formula & symmetry & theory & enthalpy of mixing ΔH$_{mix}$ from the Pmmn end members Rb$_{3}$AuGe$_{4}$ and Cs$_{3}$AuGe$_{4}$ [meV per atom] \\
\hline
CsRb$_{5}$Au$_{2}$Ge$_{8}$ & Pmm2 & PBEsol & -0.087 \\